When subsurface interstitial F under the N-terminated ε-TaN(10-11) surface (9.5 F/nm² adlayer (8 per cell), weakest-bound atom placed in its most stable position at most 2.15 Å beneath the surface, all others adsorbed) is calculated with rev-vdW-DF2 (remark: metastable, as a structure with another adatom moved lies lower), the lowest of the three vibrational frequencies of F (host atoms fixed) is 492 cm^-1, the intermediate frequency among the three frozen-host vibrational modes of the fluorine atom is 533 cm^-1 and the frozen-host frequency of the hardest of the three vibrational modes of the fluorine atom is 538 cm^-1.

We ran rev-vdW-DF2 on atomic F on the Si-terminated ZrSi2(021) surface (axes c < a < b, 1.6 F atoms/nm², most stable site) and found that its lowest of the three vibrational frequencies of F (host atoms fixed) is 159 cm^-1, its intermediate frequency among the three frozen-host vibrational modes of the fluorine atom is 191 cm^-1 and its frozen-host frequency of the hardest of the three vibrational modes of the fluorine atom is 469 cm^-1.